| Crystal | Space group | Method | Shortest Ga–O bond length [Å] | Shortest Ta–O bond length [Å] | Shortest La–O bond length [Å] |
|---|---|---|---|---|---|
| La6Ga11TaO28 | C2 | r²SCAN | 1.80 | 1.98 | 2.38 |